HSE predicts that Zn on Si's site in 3C-SiC (space group F-43m) (3C polytype, charge -1, spin 1/2, about C3v symmetry, nucleus: Si with 4 C at 1.84 to 1.90 Å, 4.93 Å from the atom with the most spin, mean of 3 alike) has a net spin on the atom (in its Voronoi cell) of 0.007 electrons, a net p spin on the atom (in its PAW sphere) of 0.003 electrons and a net d spin on the atom (in its PAW sphere) of 0.003 electrons.
r2SCAN molecular dynamics predicts that one impact of a neutral 35 eV Ar atom on rearranged form of amorphous Si3N4 with F and NH (incident along the normal, aimed at a point 0.1 Å from the middle of the widest gap between the top atoms, on a line that passes 0.24 Å from H 1.7 Å below the top and 0.37 Å from N 2.5 Å below the top, slab at 0 K, depths below the host's highest atom, negative above it) (remark: one trajectory, not a mean; a learned potential made the glass) has a kinetic energy of the slab (at 32.4 fs) of 13.92 eV, a kinetic energy of the slab (at 44.7 fs) of 10.37 eV, a kinetic energy of the slab (at 80.7 fs) of 9.64 eV, a kinetic energy of the slab (at 142.8 fs) of 6.81 eV, a kinetic energy of the slab (at 193.9 fs) of 6.23 eV and a kinetic energy of the slab (at 227.1 fs) of 5.54 eV.
r²SCAN gives an In atom (bonded to 5 O; to 6 O without the defect; 2.33 Å from the defect) at interstitial H (charge -1; as a hydroxyl; nearest metals In at 2.3 Å, In at 2.4 Å, In at 2.7 Å, In at 2.9 Å and In at 2.9 Å) in amorphous In-Ga-O with In:Ga = 3:1 (remark: such values missed their lab check, which had only other elements; a learned potential made the glass; metals trap two of the electrons, and in HSE06 such forms are almost never as stable as charge +1) a quadrupole coupling C_Q of ¹¹⁵In of 171 MHz and a field-gradient asymmetry η of 0.85.
HSE06 on r2SCAN geometries predicts that an O atom (bonded to 2 In and 1 Ga at 1.81 to 2.12 Å) in amorphous In-Ga-Zn oxide (In:Ga:Zn = 1:1:2) (defect-free, quenched sample 8) (remark: such values missed their lab check; a learned potential made the glass) has a quadrupole coupling C_Q of ¹⁷O of 5.26 MHz.
PBEsol on HSE06 geometries predicts that Cd<sub>Ge</sub> in Ge-I (at the measured lattice, charge 0, spin 1, about C3v symmetry, nucleus: Ge with 4 Ge at 2.45 to 2.46 Å, 3.94 Å from the atom with the most spin, mean of 6 alike) (remark: probably depends on the cell's size; sensitive to the k-mesh; the isotropic part lacks core polarization) has an isotropic ⁷³Ge hyperfine coupling a of -1.39 MHz and an axial ⁷³Ge hyperfine coupling b (A∥ = a + 2b) of -0.81 MHz.
r²SCAN gives InAlP2 (P-4m2) with Ge on 6.25% of the P sites (1.4×10²¹ cm⁻³) (ordered alloy, periodic array of neutral dopants, at the undoped r2SCAN lattice, no spin-orbit coupling) (remark: not checked against measurements; one dopant per cell can't show mixed charge states) a number of free holes per dopant of 1.
r²SCAN predicts that Rh dissolved in NbN (space group P-6m2, no. 187) (chemical-potential range limited by precipitation of the pure elements or by vacancies forming spontaneously, without other compounds as competing phases) (remark: this method missed its lab check; this route is in doubt) has an equilibrium activation energy of diffusion by N vacancies, from its most stable site (Nb-rich) of 6.95 eV and an equilibrium activation energy of diffusion by N vacancies, from its most stable site (N-rich) of 14.93 eV.
r²SCAN gives wurtzite GaN with Ca on 33.3% of the cation sites and Nb on 16.7% of the cation sites (stress-free, one quasi-random Ga24Ca16Nb8N48 cell) (remark: the same calculation in HSE06 missed its lab check) a theoretical band gap (counting any defect levels) of 1.33 eV.
rev-vdW-DF2 predicts that the reaction Al(N(CH3)2)2I* → Al(N(CH3)2)2* + I* on Al/Cu-terminated θ-CuAl2(101) (remark: this method puts whole depositions too far uphill) has a reaction energy (each species adsorbed separately) of 0.22 eV.
HSE06 on r2SCAN geometries predicts that an O atom (neighbours Ga at 2.05 Å (which has 5 O), In at 2.14 Å (5 O), In at 2.16 Å (6 O), In at 2.25 Å (4 O); 5.12 Å from the defect) at an O vacancy with one H 6.0 Å away (charge 0; as H on metal; the missing O was bonded to 1 In and 2 Ga; the metals nearest to the vacant site are In at 2.0 Å, Zn at 2.2 Å, Ga at 2.5 Å, Ga at 3.0 Å and In at 3.1 Å) in amorphous In-Ga-Zn-O (In:Ga:Zn = 2:3:1) (remark: not checked against measurements; a learned potential made the glass; this form is never the stable one in HSE06) has an isotropic ¹⁷O hyperfine coupling of -70.2 MHz, a principal ¹⁷O hyperfine value (smallest in size) of -57.6 MHz, a principal ¹⁷O hyperfine value (middle in size) of -57.7 MHz and a principal ¹⁷O hyperfine value (largest in size) of -95.2 MHz.
RPBE ΔSCF on r2SCAN+rVV10 geometries gives a W atom (in Cl4W; bonded to 4 Cl, and to 4 Cu of the surface) of the adsorbed product of the step WCl5 → WCl4* + Cl* on pristine Cu(111) (at a coverage of 1.14/nm²) (remark: its lab check passed, but had no case like this; may be in another magnetic state; its calibration, in a metal, may not carry over; the product may have lower forms; less sure for a transition metal in a compound) a core-level W 4f7/2 binding energy (from the Fermi level, calibrated to one measured line) of 31.62 eV.
r2SCAN on r2SCAN+rVV10 geometries gives a surface Hf atom (bonded to 6 O, and to O of the adsorbate; 1.4 Å below the adsorbate-free surface's top heavy atom) beside adsorbed atomic O on bare monoclinic HfO2(-111) (coverage 0.76 per nm²) a Bader charge of Hf (ground state) of 2.63 e and a Bader charge of Hf (with the core hole, counting its charge) of 2.77 e.
ωB97M-V//r2SCAN+rVV10 predicts that the reaction Hf(acac)3* + F* + Hacac(g) → Hf(acac)4* + HF(g) at a top Hf atom (originally bonded to 6 F) on amorphous HfOF2 (1.39 nm² cell) (remark: not checked against measurements; a state may be metastable; crowded by its periodic images; one site of one small amorphous model) has a reaction energy of the ligand's uptake of 0.63 eV.
PBE0-D3(BJ)/SMD//B3LYP-D4 with no outer waters gives the aqueous conversion of [Mn(C10H12N2O8)(H2O)]²⁻ (pentagonal bipyramidal, sextet, ligand bound by 2 amine N and 4 carboxyl O) to [Mn(C10H12N2O8)(H2O)2]²⁻ (capped octahedral, sextet, ligand bound by 2 amine N and 3 carboxyl O) (balanced by liquid water; ligand, in any protonation state: ethylenediaminetetraacetate) (remark: not checked against measurements) a standard Gibbs energy change at 25 °C of 25.2 kJ/mol.
r2SCAN+rVV10 predicts that the band of the symmetric Rh-Al stretch of Al bonded to two C and three Rh (mixed with the motion of the slab's own bonds; one mode per cell) at the reacting site before the step Cl* + AlMe2* → AlMe2Cl (earlier: AlMe2Cl monomer dissociates at its bond to Cl) on bare Rh(111) surface (A<sub>cell</sub> = 1.0 nm²) (remark: not checked against measurements) has an infrared intensity (per cell, field normal to the surface) of 3.2 km/mol.
RPBE//r2SCAN+rVV10 gives the reaction H2Se(g) → SeH* + H* (dissociative adsorption) at facing atoms of two dimer rows (bare Si and bare Si) on clean Si(001) 2×1 (lateral cell area of 2.36 nm²) (remark: not checked against measurements; a state with two lone dangling bonds may have a lower, spin-polarized form) a reaction energy (from the separated reactants to the product) of -1.71 eV.